First-principles data

Calculations on Hf_{Ti} (site 4 of 4) in VTaTi₆C₄ [Cm] (1 of 12 replaced) with GGA-PBE yield a substitution energy of 0.22 eV.
With PBE+D3(BJ), we obtain for Nb₃Se₂S₄ [P1] (remark: doubtful) an electronic density of states near the Fermi level (within about 0.4 eV) of 0.691 states/eV per atom.
Calculations on Sb_{Te} in a sheet of B₂CTe (11.1% Sb doping) with r²SCAN (remark: doubtful) yield an electronic density of states near the Fermi level (within about 0.4 eV) of 0.193 states/eV per atom.
Calculations on neutral Vac_{Cu} in Cu₂Y [Imma] (24-atom supercell) with r²SCAN yield an electronic density of states near the Fermi level (within about 0.4 eV) of 0.604 states/eV per atom.
Calculations on tetragonal zirconia(100) surface (slab thickness = 9.0 Å) with GGA-PBEsol yield a valence band maximum below the vacuum level of 5.16 eV.
Calculations on Al_{Sn} (site 1 of 4) in GeSn₂N₄ [Pm] (25% Al doping) with GGA-PBE (remark: doubtful: the moment doesn't fit the electron count, so bands are partly filled on this k-mesh) yield a total spin moment ms of the cell of 0.683 μ_B and a highest spin moment of any atom of 0.110 μ_B.
Calculations on ordered InSb₀.₂₅P₀.₇₅ [P4̄3m] with GGA-PBE yield a bulk modulus of 51 GPa.
With mBJ, we obtain for NaCrSe2 [R-3m] a highest spin moment of any atom of 2.854 μ_B. Measurements on it find an ordered moment of 2.36 μB (for Cr, powder neutron diffraction).
Calculations on FeAs₄(001) surface [C2/c] (slab thickness = 20.7 Å) with optB88-vdW+U (remark: doubtful: it includes the strain energy of another functional's geometry) yield a surface energy σ of 0.98 J/m^2.
Calculations on Sc₂GaN₃(101̄0) surface [P3̄m1] (slab thickness = 5.5 Å) with GGA-PBE yield a surface energy σ of 1.81 J/m^2.
With GGA-PBEsol, we obtain for Ga_{Al} (next to 7 Al and 5 Ni) in Al₅Ni₃ [C2/m] (1 of 20 replaced) an electronic density of states near the Fermi level (within about 0.4 eV) of 0.407 states/eV per atom.
Calculations on ordered In₀.₅Al₀.₅Sb₀.₅As₀.₅ [P3m1] with GGA-PBE yield a volume of 29.8 Å³ per atom.
With SevenNet-l3i5 (machine-learned potential), we obtain for ordered W₀.₅Mo₀.₅Si₂ [P4/mmm] a formation energy per atom of -0.44 eV atom⁻¹.
Calculations on TiSiGe(110) surface [F222] (slab thickness = 6.3 Å) with optB88-vdW yield a calculated energy band gap of 0.00 eV.
Calculations on N_{O} (site 2 of 4) in ordered Ba₀.₅Sr₀.₅TiO₃ [Amm2] (8.33% N doping) with GGA-PBE (remark: doubtful) yield a highest spin moment of any atom of 0.247 μ_B.
Calculations on a neutral Cu-on-S antisite in famatinite Cu3SbS4 [I-42m] (32-atom cell, from the pure elements) with MACE-MPA-0 (machine-learned potential) yield a formation energy E_f of 1.58 eV.